At the GW (G0W0 from PBEsol) level, Ga6PAs5 (C2) (uniaxial strain ε = +2% along [100]) shows a calculated direct gap Eg,dir of 1.270 eV.
At the r2SCAN level, AlV3Mn2S8 (R-3m) (fixed Mn2Cr3AlS8 cell) shows a mean nearest-neighbour distance of 2.380 angstrom and a mean distance between the vanadium site and the 6 closest atoms of 2.438 angstrom.
According to revTPSS, WTiSe4 (P2/m) has a calculated band gap of 0.00 eV.
At the MACE-MPA-0 (machine-learned potential) level, Hf3GeSn2 (P3m1) shows a lowest ω_opt(Γ) (< 0 if imaginary) of -28.27 cm^-1.
At the PBEsol level, Ir4FeSr2Ge3 (P-4m2) shows a magnetic moment per atom of 0.31 μB/atom.
According to PBEsol, Ru2NiCuAl2 (P4mm) has a formation energy of -0.31 eV/atom.
According to r2SCAN, TaO2 (I41/amd) has a D(E) averaged from about 0.2 eV below to about 0.2 eV above EF of 0.214 states/eV per atom and an energy relative to the rutile phase of 27.76 meV/atom.
At the TM level, La2SbSe (R-3m) shows a D(E) averaged from about 0.4 eV below to about 0.4 eV above EF of 0.437 states/eV per atom.
At the PBEsol level, Rh6NbTa (P4/mmm) (-1.5% isotropic strain within the (001) plane) shows a D(E) averaged from about 0.2 eV below to about 0.2 eV above EF of 0.523 states/eV per atom, a strain energy Es of 10.30 meV/atom and a direction-averaged in-plane stress σip (positive for tension) of -7.667 GPa.
At the HSE06 level, Sr4MgZn3Ge4 (C2/m) shows a calculated band gap of 0.00 eV.
According to PBEsol, Hf3PO (Cmcm) (fixed Hf3PN cell) has a calculated band gap of 0.00 eV.
According to PBEsol, PtTeO (P4/mmm) has a K0 of 146 GPa.
According to revM11, Ag2AlBiO4 (P2/m) has a calculated direct gap Eg,dir of 7.759 eV.
According to OFR2, Mg3TeSe2 (Immm) (+2% (010) biaxial strain, out-of-plane dimension fixed) has a calculated band gap of 1.08 eV.
According to PBEsol, VTiSi (P4/nmm) has a lowest ω_opt(Γ) (< 0 if imaginary) of 164.6 cm^-1.
At the r²SCAN+D3(BJ) level, SiH2Br2 (C2/c) (at a pressure of 2 GPa) shows a cell volume per atom of 18.8 Å³ per atom.